With PBE, we obtain for a Bi substitutional on Sn (site 1 of 2) in hexagonal Au3Ag3Sn2 in P-6m2 (Bi doping level: 25%) (remark: doubtful) a D(E) averaged from about 0.4 eV below to about 0.4 eV above E_F of 0.277 states/eV per atom.
With HSEsol, we obtain for a (100) slab of tetragonal Pb4SnS5 in I4/mmm (8.5 Å thick layer) an electron affinity of 3.21 eV.
Calculations on rhombohedral ScAl2BiO6 in R3 with MACE-MPA-0 (machine-learned potential) yield a formation energy of -2.77 eV per atom.
With vdW-DF-C09, we obtain for a (100) slab of orthorhombic nickel monosilicide (NiSi) in Pmmn (5.9 Å thick layer) a D(E) averaged from about 0.2 eV below to about 0.2 eV above E_F of 0.367 states/eV per atom.
With PBE+D3(BJ), we obtain for the (11-20) surface of InGaNSb in P3m1 (7.7 Å film) a VBM depth below vacuum of 4.51 eV.
Calculations on a (101) slab of tetragonal zirconium dioxide (14.7 Å thick layer) with PBEsol yield a VBM depth below vacuum of 6.82 eV.
With LDA, we obtain for trigonal Sc2Ge2S5 in P-3m1 an elastic constant C44 of 19.34 GPa.
With PBE, we obtain for a (11-20) slab of rhombohedral PbSnSTe in R3m (6.5 Å thick layer) a VBM depth below vacuum of 4.16 eV.
With PET-MAD-S 1.6 (machine-learned potential), we obtain for trigonal Pb2SnS2Te in P3m1 a V/N of 28.7 Å³ per atom.
With PBEsol, we obtain for orthorhombic ordered Sn0.5Ge0.5O2 in Cmmm an a of 6.451 angstrom, a unit-cell edge length b of 6.560 angstrom, a c-axis length of 3.056 angstrom, a ρ_calc of 6.557 g/cc, a mean nearest-neighbor separation of 1.929 angstrom and a Ge–neighbour distance averaged over the 6 closest atoms of 1.924 angstrom.
Calculations on a (001) slab of tetragonal ruthenium(IV) oxide (RuO2) in P42/mnm (7.7 Å thick layer) with MACE-MPA-0 (machine-learned potential) yield a surface formation energy of 1.71 J m⁻².
Calculations on a (010)-oriented slab of titanium monosilicide (TiSi) (film thickness ~8 Å) with PBE yield a D(E) averaged from about 0.2 eV below to about 0.2 eV above E_F of 0.869 states/eV per atom.